Computed values

compound; space group; case; method; remark; result
orthorhombic Cu2SiSeTe2; Cmc21, No. 36; (010) face, 7.0 Å film; MACE-MPA-0 (machine-learned potential); -; surface energy σ 0.07 J m⁻²
tetragonal Ga4ZnIr3Ca2; P-4m2, No. 115; neutral Ir-on-Ca antisite (IrCa), 30-atom cell; GGA-PBEsol; -; D(E) averaged from about 0.4 eV below to about 0.4 eV above E_F 0.460 states/eV per atom
monoclinic ZrY2O5; C2/c, No. 15; Cl on the O site (ClO) (site 3 of 3), 1 in 20; HSE; -; "calculated maximum bandgap in the neighbourhood of the Fermi energy 4.143 eV; calculated HOMO-LUMO gap 1.472 eV; net magnetic moment of the simulation cell (spin only) 1 μB; largest single-site spin moment (m_max) 0.187 μB"
NiPd4; -; film, in (001) orientation,, about 9 Å thick ({100} on the underlying cubic axes), with Pt for the outermost Pd; r²SCAN; -; magnetic moment per atom 0.46 μ_B/atom
cubic RhSrKH6; F-43m, No. 216; Ru on the Rh site (RuRh), 1 in 8; HSE; doubtful: it includes the strain energy of another functional's geometry; ΔE_sub 2.02 eV
orthorhombic Ca2CdAsBi; Cmc21, No. 36; (100) face, 8.9 Å film; vdW-DF3-opt1; -; electron affinity (EA) 3.73 eV
Ta2MnF12; -; 2D sheet; HSE; -; E_vac − E_VBM 9.14 eV
cubic OsGe; P213, No. 198; -; HSE; -; V/N 14.6 Å3/atom
monoclinic SrBaSiO4; P21/m, No. 11; neutral Ba vacancy (VBa), 28-atom cell, from the pure elements; N12; doubtful: it includes the strain energy of another functional's geometry; formation enthalpy 8.65 eV
Ti3GaO; Cmcm; -; MACE-MPA-0 (machine-learned potential); -; "G_H 73.40 GPa; Young's modulus (Voigt–Reuss–Hill average) 191.7 GPa; Poisson's ratio (Hill) 0.306; polycrystalline longitudinal sound velocity 6.837 km s⁻¹; polycrystalline shear wave velocity 3.617 km s⁻¹; elastic Debye temperature θ_D 504.6 K"
monoclinic Ca4O3F2; C2/m, No. 12; (001) face, 14.3 Å film; LDA; doubtful: it includes the strain energy of another functional's geometry; surface energy σ 0.49 J m⁻²
Al2Cr; -; film, in (001) orientation,, about 12 Å thick; PBEsol+DMFT; -; "largest persistent d-electron local moment in the paramagnet 3.305 μB; highest instantaneous on-site magnetic moment of the d electrons 3.570 μB"